First-principles data

formula & functional & valence offset (film less substrate) [eV] & conduction offset (film less substrate) [eV] \\
\hline
Cu$_{3}$TaSe$_{4}$(110) [P-43m]/KBr(110) [Fm-3m] heterostructure & r²SCAN+rVV10 with HSE06 band edges & 2.22 & -0.900 \\
La$_{2}$Zr$_{2}$O$_{7}$(110) [Fd-3m]/Ca$_{3}$WO$_{6}$(010) [P2$_{1}$/c] heterostructure & r²SCAN+rVV10 with HSE06 band edges & 0.464 & 1.39 \\